DFT results

HfO2(-111) (monoclinic, fluorinated, F coverage 18.3 nm⁻²), Ta atom (bonded to 5 N) of intact adsorbed Ta(NMe2)5, surface coverage 0.76 nm⁻² | PBEsol ΔSCF on r2SCAN+rVV10 geometries (remark: not checked against measurements; the surface is metastable, as it has a lower form; a bond of the surface opens; less sure for a transition metal in a compound) | core-level Ta 4f7/2 binding-energy shift relative to Ta bonded to 5 N in gaseous Ta(NMe2)5 3.42 eV
adsorbate-free cubic-phase TaN(100) with structural distortion, surface Ta atom (bonded to 5 N, and to O of the adsorbate; 0.4 Å below the adsorbate-free surface's top heavy atom) beside intact adsorbed acetone, surface coverage 0.65 nm⁻² | r2SCAN ΔSCF on r2SCAN+rVV10 geometries (remark: its lab check passed, but had no case like this; the thin slab distorts; the surface is metastable, as it has a lower form; the slab is probably too thin, so it may be 0.4 eV off) | ΔEB(Ta 4f7/2) relative to the substrate line 0.20 eV | Ta 4f7/2 BE shift from the substrate line (initial-state part only) 0.02 eV | relaxation contribution to the Ta 4f7/2 chemical shift with respect to the substrate peak 0.18 eV